First-principles data

With r2SCAN, we obtain for Mg4Ag5Sn (P4/mmm) a stiffness matrix element C11 of 83.9 GPa, a stiffness matrix element C12 of 68.0 GPa, a stiffness matrix element C13 of 61.5 GPa, a stiffness matrix element C33 of 93.4 GPa, a stiffness matrix element C44 of 44.9 GPa and a stiffness matrix element C66 of 44.6 GPa. Calculations on Ca2BiS (R-3m) with r²SCAN+rVV10 yield a NN Ca–S separation of 2.84 Å and a NN Ca–Bi separation of 3.24 Å. With r2SCAN, we obtain for AgZrO(PO4) (C2/c) a NN P–O separation of 1.54 Å, a NN Zr–O separation of 2.02 Å and a NN Ag–O separation of 2.20 Å. With r2SCAN, we obtain for Ba4GeN4 (P-1) a B/G of 2.80, a longitudinal sound velocity of 3.73 km s⁻¹, a transverse acoustic velocity of 1.83 km s⁻¹, a Debye-averaged speed of sound of 2.06 km s⁻¹, a θD of 223 K and a minimal lattice thermal conductivity (k_min) of 0.54 W/mK. Calculations on Ca5Pt2Ag (I4/mcm) with r2SCAN yield a CIELAB lightness L* of 81, an a* value of -1, a b* coordinate in CIELAB colour space of 14 and a chroma C* of 14. With r²SCAN+rVV10, we obtain for CeYO2I2 (P4mm) an average Bader charge of Ce of 2.02 e, an average Bader charge of Y of 2.17 e, an average Bader charge of O of -1.38 e and an average Bader charge of I of -0.71 e. Calculations on W3MoSe2S6 (P-6m2) with r²SCAN+rVV10 yield a bulk elastic modulus of 58 GPa. Calculations on Ba3Fe2O8 (C2/m) with r²SCAN+U yield a stiffness matrix element C46 of -10.1 GPa. With r2SCAN, we obtain for MnAg2Au (Pmm2) an E_f of -0.1 eV/atom. With r2SCAN, we obtain for Mg6AuIn2 (P-62m) an atomic volume of 21 A^3/atom. With r2SCAN, we obtain for Ag2TeS (P21) a S 3p orbital occupancy per atom of 4.7 and a normalized first moment of the occupied S 3p projected density of states about the VBM of -3.36 eV. Calculations on AgIn7 (Fm-3m) with r2SCAN yield an E_f of 0.0 eV/atom. Calculations on CaMg14CrO16 (Pmmm) with r²SCAN+U yield an average Bader charge of Ca of 1.48 e, an average Bader charge of Mg of 1.74 e, an average Bader charge of Cr of 1.42 e and an average Bader charge of O of -1.71 e. With r²SCAN+rVV10, we obtain for Tl2In3At5 (C2/m) an E_f of -0.4 eV/atom. With r2SCAN, we obtain for TiFe2B4 (Immm) an average Bader volume of Ti of 7.8 Å^3, an average Bader volume of Fe of 9.4 Å^3 and an average Bader volume of B of 8.0 Å^3. With r²SCAN+SOC, we obtain for In7GeIrO8 (F-43m) a r²SCAN bandgap including SOC of 0.71 eV.